First-principles data

The (10-11) surface of ReB2 in R-3m was studied in r2SCAN, where its work function equals 5.17 eV.
Within r2SCAN, the (210) surface of MgRh2Ga in Fm-3m is found to have a work function of 4.05 eV.
The (011̄5) face of ScZr₂N₂ in R3̄m was studied in r2SCAN, where its work function equals 3.10 eV.
The (111) surface of Hf4MoGe3 in I4/mcm was studied in r2SCAN, where its work function equals 4.09 eV.
The (0001) face of Li₂Ni₂Ga₂Si in R3̄m (non-spin-polarized) was studied in PBEsol, where its work function equals 2.70 eV.
The (0 1 0) face of Pd₆PtAu₂Hg₉ in Cmmm was studied in r2SCAN, where its work function equals 4.56 eV.
Within PBEsol, the (023) surface of Ti3BN in Cmcm is found to have a work function of 4.37 eV.
Within PBEsol, the (110) surface of CoRhGa2 in Fm-3m is found to have a work function of 4.95 eV.
Within r2SCAN, the (0 0 1) face of Ti₄N₅ in C2/m is found to have a work function of 4.46 eV.
The (0001) face of Fe₄Ni₅Al₁₀ in R3̄m was studied in r2SCAN, where its work function equals 4.22 eV.
The (112) surface of ScTiTaOs4Al in P4/mmm was studied in r2SCAN, where its work function equals 4.55 eV.
Within r2SCAN, the (103) surface of CaPd2Ga2 in P4/nmm is found to have a work function of 3.92 eV.
Within r2SCAN, the (101̄1) face of Sc₃WRe₅ in R3̄m is found to have a work function of 3.42 eV.
Within r2SCAN, the (1 0 0) face of ScNi₄Sn in F4̄3m (non-spin-polarized) is found to have a work function of 3.68 eV.
The (2 1 1) face of Zr₃TiO in Pm3̄m was studied in r2SCAN, where its work function equals 3.59 eV.
Within r2SCAN, the (110) surface of V5NiRh2 in P-4m2 is found to have a work function of 4.14 eV.
The (0 0 1) face of Mo₁₂C in P4/nmm was studied in r2SCAN, where its work function equals 4.19 eV.
Within r2SCAN, the (1 0 1) face of La₃NiBi in Pnma is found to have a work function of 2.82 eV.
The (0 0 1) face of Cs₂CuAu₂ in Cmce was studied in r2SCAN+rVV10, where its work function equals 2.14 eV.
The (2 0 1) face of Mo₂NiPt in Pmma (non-spin-polarized) was studied in r2SCAN, where its work function equals 4.68 eV.
Within r2SCAN+rVV10, the (1 0 0) face of rock salt CrN in Fm3̄m is found to have a work function of 3.61 eV.
The (0 1 0) face of Ba₃SrGe₂ in Pmc2₁ was studied in r2SCAN, where its work function equals 1.93 eV.
Within PBEsol, the (1 0 0) face of BaPtSi in P2₁3 is found to have a work function of 3.09 eV.
The (100) surface of CuV4S8 in F-43m was studied in r2SCAN, where its work function equals 5.46 eV.
The (0 1 0) face of Sr₅NiPd₃Zn in Cmc2₁ (non-spin-polarized) was studied in r2SCAN, where its work function equals 2.25 eV.
Within PBEsol, the (011̄1) face of Co₂GaGe₂ in P3̄m1 (non-spin-polarized) is found to have a work function of 4.60 eV.
The (1 3 1) face of TaNiB₂ in Cmcm (non-spin-polarized) was studied in PBEsol, where its work function equals 4.84 eV.
The (0 0 1) face of Pd₇Se₄ in P2₁2₁2 was studied in r2SCAN, where its work function equals 5.10 eV.
The (0 1 0) face of Ru₇IrO₁₆ in Immm was studied in r2SCAN, where its work function equals 5.66 eV.
The (0 1 0) face of HfGe in Cmcm was studied in r2SCAN, where its work function equals 4.43 eV.
The (0 0 1) face of W₂CoSn in I4/mmm was studied in r2SCAN, where its work function equals 4.93 eV.
Within r2SCAN, the (112̄1) face of SrMoN₂ in P6₃/mmc is found to have a work function of 2.16 eV.